Calculated properties

germanium-I, copper on a lattice site, at the measured lattice, charge -2, spin 1/2, about Cs symmetry, nucleus: Ge with 4 Ge at 2.45 Å, 4.09 Å from the atom with the most spin, mean of 3 alike / r²SCAN on HSE06 geometries (remark: probably depends on the cell's size; sensitive to the k-mesh) / integrated spin magnetization in the atom's Voronoi volume: 0.019 electrons
hexagonal La2O3 (P-3m1), N on O's site next to Si on La's site, charge -1, spin 1/2, on the O site with 4 La at a mean 2.39 Å, about C1 symmetry, nucleus: Si with 3 O at 1.67 to 1.71 Å, 1 N at 1.70 Å and 1 La at 3.16 Å, part of the defect, 3.92 Å from the atom with the most spin / HSE06 (remark: this charge is never the stable one; the cell is far too small for this state) / integrated spin magnetization in the atom's Voronoi volume: 0.004 electrons / s-orbital spin population in the atom's PAW sphere: 0.002 electrons / l = 1 component of the spin population in the atom's PAW sphere: 0.001 electrons / d-orbital spin population in the atom's PAW sphere: 0.001 electrons
beta-carborundum, silicon-site manganese, 3C polytype, charge -1, spin 2, about Cs symmetry, nucleus: Si with 4 C at 1.86 to 1.90 Å, 3.07 Å from the atom with the most spin, mean of 4 alike, the higher in isotropic coupling's size of 2 such / PBEsol on HSE06 geometries / integrated spin magnetization in the atom's Voronoi volume: 0.023 electrons
bixbyite yttrium sesquioxide, silicon–hydrogen defect pair (Si$_\text{Y}$–H$_\text{i}$), charge +1, spin 1/2, on the Y site with 6 O at a mean 2.28 Å, about C1 symmetry, nucleus: Y with 6 O at 2.22 to 2.34 Å, 3.57 Å from the atom with the most spin / r²SCAN on HSE06 geometries (remark: this charge is never the stable one) / integrated spin magnetization in the atom's Voronoi volume: 0.008 electrons
zinc-blende SiGe, tin–vacancy defect pair (Sn$_\text{Ge}$–V$_\text{Si}$), an ordered alloy, charge 0, spin 1, about C3v symmetry, nucleus: Ge with 3 Si at 2.40 to 2.45 Å, with the most spin, mean of 3 alike / DD-PBE0 on HSE06 geometries (remark: the ground state is unsure; probably depends on the cell's size) / integrated spin magnetization in the atom's Voronoi volume: 0.219 electrons
monoclinic hafnium(IV) oxide (P2$_1$/c, #14), tungsten–vacancy defect pair (W$_\text{Hf}$–V$_\text{O}$), charge +2, spin 1, on the O site with 3 Hf at a mean 2.08 Å, about C1 symmetry, nucleus: W with 6 O at 1.93 to 2.23 Å, part of the defect and with the most spin / HSE06 / integrated spin magnetization in the atom's Voronoi volume: 1.388 electrons / s-orbital spin population in the atom's PAW sphere: 0.115 electrons / l = 1 component of the spin population in the atom's PAW sphere: 0.007 electrons / d-orbital spin population in the atom's PAW sphere: 1.255 electrons / atomic f spin population ρ$_f$ (PAW sphere): 0.001 electrons
cubic gallium monophosphide, gallium-site hafnium, charge -1, spin 1, about C3v symmetry, nucleus: P with 3 Ga at 2.34 Å and 1 Hf at 2.49 Å, 2.49 Å from the atom with the most spin / HSE06 / integrated spin magnetization in the atom's Voronoi volume: 0.059 electrons / s-orbital spin population in the atom's PAW sphere: -0.004 electrons / l = 1 component of the spin population in the atom's PAW sphere: -0.020 electrons / d-orbital spin population in the atom's PAW sphere: 0.016 electrons
anatase TiO2 (I41/amd), Ni on Ti's site, charge +1, spin 1/2, about Cs symmetry, nucleus: Ti with 6 O at 1.87 to 2.39 Å, 2.39 Å from the atom with the most spin / PBEsol on HSE06 geometries (remark: a lower, rearranged state exists) / integrated spin magnetization in the atom's Voronoi volume: -0.007 electrons
ZB gallium monoarsenide, tellurium–vacancy defect pair (Te$_\text{As}$–V$_\text{Ga}$), charge 0, spin 1, about C3v symmetry, nucleus: Ga with 4 As at 2.45 to 2.48 Å, 2.46 Å from the atom with the most spin, mean of 6 alike / HSE06 (remark: the ground state is unsure; probably depends on the cell's size) / integrated spin magnetization in the atom's Voronoi volume: 0.024 electrons / s-orbital spin population in the atom's PAW sphere: -0.001 electrons / l = 1 component of the spin population in the atom's PAW sphere: 0.014 electrons / d-orbital spin population in the atom's PAW sphere: 0.008 electrons
hafnium zirconate (Pc, #7), lanthanum–lanthanum defect pair (La$_\text{Hf}$–La$_\text{Zr}$), polar orthorhombic phase, Hf and Zr in alternate (001) planes, charge -1, spin 1/2, about C1 symmetry, nucleus: La with 8 O at 2.21 to 3.02 Å, part of the defect, 4.71 Å from the atom with the most spin / r²SCAN on HSE06 geometries (remark: this charge is never the stable one; the defect's images may have set the spin's place) / integrated spin magnetization in the atom's Voronoi volume: 0.009 electrons
bixbyite diindium trioxide (Ia$\bar{3}$, #206), oxygen-site selenium, charge +1, spin 1/2, about C1 symmetry, nucleus: Se with 1 O at 2.36 Å and 4 In at 2.42 to 2.90 Å, part of the defect and with the most spin / DD-PBE0 on HSE06 geometries (remark: this charge is never the stable one) / integrated spin magnetization in the atom's Voronoi volume: 0.413 electrons
w-aluminium nitride, aluminum-site chromium, charge +1, spin 1, about C3v symmetry, nucleus: Cr with 4 N at 1.86 to 1.89 Å, part of the defect and with the most spin / DD-PBE0 on HSE06 geometries / integrated spin magnetization in the atom's Voronoi volume: 1.991 electrons
alpha-Al2O3 (R-3c), La on Al's site next to Si on Al's site, charge 0, spin 1/2, about C1 symmetry, nucleus: La with 9 O at 2.09 to 2.97 Å, part of the defect, 2.94 Å from the atom with the most spin / PBEsol on HSE06 geometries (remark: this charge is never the stable one) / integrated spin magnetization in the atom's Voronoi volume: 0.046 electrons
HfSiO4 (I41/amd), Y on Hf's site, charge 0, spin 1/2, about C1 symmetry, nucleus: Y with 8 O at 2.21 to 2.39 Å, part of the defect, 4.8 Å from the atom with the most spin / DD-PBE0 on HSE06 geometries (remark: the defect's images may have set the spin's place) / integrated spin magnetization in the atom's Voronoi volume: 0.002 electrons
ZrSiO4 (I41/amd), vacancy of O next to a vacancy of Si, charge -1, spin 1/2, about C1 symmetry, nucleus: Zr with 8 O at 1.92 to 2.38 Å, 4.51 Å from the atom with the most spin / HSE06 (remark: this charge is never the stable one) / integrated spin magnetization in the atom's Voronoi volume: 0.002 electrons / s-orbital spin population in the atom's PAW sphere: 0.001 electrons / d-orbital spin population in the atom's PAW sphere: 0.001 electrons
rutile tin(IV) oxide, tantalum–vacancy defect pair (Ta$_\text{Sn}$–V$_\text{Sn}$), charge -2, spin 1/2, about C1 symmetry, nucleus: Ta with 6 O at 1.82 to 2.15 Å, part of the defect, 5.03 Å from the atom with the most spin / DD-PBE0 on HSE06 geometries / integrated spin magnetization in the atom's Voronoi volume: 0.000 electrons
m-zirconium(IV) oxide, carbon–hafnium defect pair (C$_\text{O}$–Hf$_\text{Zr}$), charge +3, spin 1/2, on the O site with 3 Zr at a mean 2.09 Å, about C1 symmetry, nucleus: C with 2 O at 1.38 to 1.39 Å, 2 Zr at 2.33 to 2.64 Å and 1 Hf at 2.46 Å, part of the defect and with the most spin / r²SCAN on HSE06 geometries / integrated spin magnetization in the atom's Voronoi volume: 0.518 electrons
cubic diamond (carbon), sulfur–carbon defect pair (S$_\text{C}$–C$_\text{i}$), charge +1, spin 1/2, about C1 symmetry, nucleus: C with 4 C at 1.49 to 1.56 Å, 2.22 Å from the atom with the most spin / r²SCAN on HSE06 geometries / integrated spin magnetization in the atom's Voronoi volume: 0.029 electrons
wurtzite gallium mononitride, iron–lithium defect pair (Fe$_\text{Ga}$–Li$_\text{i}$), charge 0, spin 2, about Cs symmetry, nucleus: Fe with 4 N at 1.97 to 2.15 Å and 1 Li at 2.33 Å, part of the defect and with the most spin / r²SCAN on HSE06 geometries / integrated spin magnetization in the atom's Voronoi volume: 3.523 electrons
diamond cubic Si (Fd-3m), Au on Si's site next to Sn on Si's site, charge 0, spin 1/2, about Cs symmetry, nucleus: Si with 4 Si at 2.36 Å, 3.82 Å from the atom with the most spin, mean of 2 alike / r²SCAN on HSE06 geometries / integrated spin magnetization in the atom's Voronoi volume: 0.032 electrons
α-quartz SiO2 (P3221), Ge on Si's site next to Sn on Si's site, charge -1, spin 1/2, about C1 symmetry, nucleus: O with 1 Ge at 1.71 Å and 1 Sn at 2.08 Å, 2.08 Å from the atom with the most spin / r²SCAN on HSE06 geometries (remark: a lower, rearranged state exists) / integrated spin magnetization in the atom's Voronoi volume: 0.234 electrons
β-trisilicon tetranitride, silicon-site vanadium, charge -1, spin 1, about Cs symmetry, nucleus: N with 2 Si at 1.69 Å and 1 V at 1.94 Å, 1.94 Å from the atom with the most spin / r²SCAN on HSE06 geometries / integrated spin magnetization in the atom's Voronoi volume: 0.030 electrons